Calculated properties

β-Si₃N₄, C_Si–C_N complex, charge +2, spin 1/2, on the N site with 3 Si at a mean 1.73 Å, about Cs symmetry, nucleus: N with 1 C at 1.36 Å and 2 Si at 1.80 to 1.86 Å, 2.4 Å from the atom with the most spin, mean of 2 alike; r2SCAN on HSE06 geometries (remark: in a test radical the isotropic part was over 25% off the all-electron value); isotropic ¹⁴N hfcc 11.8 MHz; dipolar hyperfine coupling T of ¹⁴N (A∥ = A_iso + 2T) 1.31 MHz